{"formula": "trigonal MgLaCuP2", "sg": "P3m1, trigonal", "xc": "HSE06", "computed minimum direct energy gap [eV]": 1.824, "harmonic mean of the directional hole effective masses [m_0]": 0.349}